Computed values

DFT (PBEsol) predicts that a tin substitutional on phosphorus in zincblende GaP (charge state -1) has a Sn–Ga interatomic distance (4 closest Ga neighbours) of 2.50 Å and a force constant k of the Sn–Ga stretch (4 nearest Ga atoms) of 8.7 eV/Å².